First-principles data

- N-adsorbed Rh(100) (θ = 10.5 N/nm², initially adsorbate-free surface), lateral cell area of 1.15 nm²: r²SCAN+rVV10 (remark: a rebuilt layer, which a real surface needn't reach; its electronic state is in doubt; r2SCAN+rVV10's magnetism here may be an artefact; this method missed its lab check on level shifts) electronic work function 5.58 eV, ΔWF vs. unmodified surface 0.38 eV